Simulation summary

RPBE//rev-vdW-DF2 predicts that NHNH adsorbed on Ir(111) with an F precoverage of 13.6 nm⁻² (periodic surface cell of 1.03 square nanometres) (remark: the same calculation in rev-vdW-DF2 missed its lab check on clean surfaces) has an energy of adsorption (negative = exothermic) of -2.23 eV and a change in E_ads with respect to the pristine surface (positive = less strongly bound) of -0.94 eV. RPBE//rev-vdW-DF2 gives dmbd adsorbed on Ru(10-11) (dmbd: 2,3-dimethylbutadiene) (remark: the same calculation in rev-vdW-DF2 missed its lab check) an energy of adsorption (negative = exothermic) of -1.04 eV and a formation energy relative to CH4(g) and H2(g) of 5.47 eV. r2SCAN+rVV10//rev-vdW-DF2 gives SiO on the silicon-terminated IrSi(011) surface, Miller index referred to axes b < a < c (remark: the same calculation in rev-vdW-DF2 missed its lab check) an energy of adsorption (negative = exothermic) of -3.67 eV and a ΔE_form with H2O, SiH4 and H2 gases as the energy reference of -1.91 eV. ωB97M-V//r2SCAN+rVV10 predicts that CHF3 on 2×1-reconstructed Si0.5Ge0.5(100) with both atoms of each dimer capped by one H (0.82 intact molecules per nm²) (remark: not checked against measurements; one random arrangement of the alloy) has an adsorption energy, defined as E(adsorbate/surface) − E(surface) − E(free adsorbate) of -0.23 eV. HSE06-D3//r2SCAN+rVV10 predicts that Ti(OMe)4 adsorbed on bare anatase TiO2(101) (coverage 0.86 per nm², intact) (remark: not checked against measurements; counts from the monomer, though the vapour can be largely dimers) has an adsorption energy, defined as E(adsorbate/surface) − E(surface) − E(free adsorbate) of -2.72 eV. RPBE//rev-vdW-DF2 gives the CH4 adsorbate on the NiAl(110) slab with mixed Al–Ni termination and a pre-existing adlayer of 8.5 CH3 units per nm² (periodic surface cell of 0.94 square nanometres) (remark: the same calculation in rev-vdW-DF2 missed its lab check on clean surfaces) an energy of adsorption (negative = exothermic) of 0.05 eV and a change in E_ads with respect to the pristine surface (positive = less strongly bound) of 0.00 eV. ωB97M-V//r2SCAN+rVV10 gives SiPh(OMe)3 adsorbed on amorphous SiO2 with 4.1 Si-CH3 per nm² (0.69 intact molecules per nm²) (remark: not checked against measurements; one small patch, and a learned potential made the glass) an adsorption energy, defined as E(adsorbate/surface) − E(surface) − E(free adsorbate) of -0.99 eV. RPBE-D3//r2SCAN+rVV10 gives GeH4 adsorbed on hydroxylated monoclinic ZrO2(-111), with 4.5 bridging OH per nm² (coverage 0.75 per nm², intact) (remark: not checked against measurements) an adsorption energy, defined as E(adsorbate/surface) − E(surface) − E(free adsorbate) of -0.38 eV. rev-vdW-DF2//r2SCAN+rVV10 gives GaEt3 adsorbed on a free monolayer of MoS2, with one top S in 16 missing (0.72 intact molecules per nm²) (remark: not checked against measurements) an adsorption energy, defined as E(adsorbate/surface) − E(surface) − E(free adsorbate) of -0.73 eV. optB88-vdW//rev-vdW-DF2 predicts that BH2N(CH3)2(ads) on Mo(321) (remark: the same calculation in rev-vdW-DF2 missed its lab check) has an energy of adsorption (negative = exothermic) of -2.24 eV and an E_form using BH3, NH3, CH4 and H2 gases as references of -2.03 eV. r2SCAN+rVV10 gives AlMe3 adsorbed on β-Si3N4(0001) with 6.0 Cl and 6.0 NH per nm² (0.67 intact molecules per nm²) (remark: not checked against measurements; counts from the monomer, though the vapour can be largely dimers; at best metastable, as a reacted form is lower in r2SCAN+rVV10) an adsorption energy, defined as E(adsorbate/surface) − E(surface) − E(free adsorbate) of -0.38 eV. ωB97M-V//r2SCAN+rVV10 gives Si2Cl6 adsorbed on bare β-Ga2O3(010) (coverage 0.73 per nm², intact) (remark: not checked against measurements; partly dissociated, with a bond stretched by over 18%; the surface is metastable, as it has a lower form; at best metastable, as a reacted form is lower in r2SCAN+rVV10) an adsorption energy, defined as E(adsorbate/surface) − E(surface) − E(free adsorbate) of -3.23 eV.